Formula; System; Method; Remark; Vacancy-assisted diffusion activation energy measured from the Ta self-diffusion value (difference of migration barriers, less the binding to the vacancy) [eV]
amorphous Ta2N with one Ta atom replaced by Ir; mean over sites; r2SCAN; "not checked against measurements; a learned potential made the glass; other atoms move most in some hops; some hops don't start from their lowest state; only 1 site gave a value; sites were chosen for an easy hop of the host's atom"; -1.92